Simulation summary

PdRb₂F₅ (P4/mmm, tetragonal) / r2SCAN / c-axis hole mass mh,c: 0.17 m₀
Pd₂FrO₃ (R-3m, rhombohedral) / r2SCAN / effective mass of holes in the a–b plane: 1.7 m₀
λ-PrBO₃ / r2SCAN / effective hole mass parallel to b: 0.81 m₀ / c-axis hole mass mh,c: 1.0 m₀ / hole effective mass along [100]: 20 m₀
Ag₃Rb₂Cl₅ (C2/m, monoclinic) / r2SCAN+rVV10 / c-axis hole mass mh,c: 0.89 m₀ / effective hole mass parallel to b: 16 m₀
AuInI4 (I-4) / r2SCAN+rVV10 / effective mass of holes in the a–b plane: 1.3 m₀ / c-axis hole mass mh,c: 1.4 m₀
BiMnO(AsO4) (P-1) / r2SCAN+U / hole effective mass at 12° from the normal to the ac plane: 15 m₀
SnAuYS₃ (Cmcm, orthorhombic) / r2SCAN / effective hole mass parallel to b: 0.24 m₀ / hole effective mass along [100]: 0.35 m₀ / c-axis hole mass mh,c: 1.9 m₀
Ti₁₁MgO₂₀ (Pm, monoclinic) / r2SCAN+U / effective hole mass parallel to b: 4.1 m₀